hydroxylated hexagonal La2O3(0001) surface with 10.0 OH/nm², band of the O-H stretch of weakly hydrogen-bonded OH bonded to three La (the lower in wavenumber of 2 such; one mode per cell) at the reacting site before the step O-H* + HfCl4 → O-HfCl3* + HCl, computational cell 1.2 nm² in area by r2SCAN+rVV10 (remark: such values missed their lab check in r2SCAN+rVV10; one of several forms of this termination; rough for a hydrogen-bonded group) => fundamental frequency in the Morse oscillator model 3526 cm⁻¹
amorphous InGaZnO4 with 6.9 OH/nm², band of the O-H stretch of weakly hydrogen-bonded OH bonded to two Zn (one mode per cell) at the reacting site after the step O-AlCl2* + H2O → O-AlCl(OH)* + HCl (earlier: AlCl3 monomer binds at O-H and loses Cl as HCl), computational cell 1.2 nm² in area by r2SCAN+rVV10 (remark: such values missed their lab check in r2SCAN+rVV10; one small patch, and a learned potential made the glass; noisy force constants; the product may have lower forms; rough for a hydrogen-bonded group) => fundamental frequency in the Morse oscillator model 3540 cm⁻¹